| formula | symmetry | theory | remark | result |
|---|---|---|---|---|
| intermetallic Au3Cd2 | I4/mmm, tetragonal | r2SCAN | without LO-TO splitting | top zone-centre optical mode 133 1/cm |
| Mo3TeS2Se3 | Cm | r2SCAN+SOC | doubtful | electron effective mass 0.62 mₑ |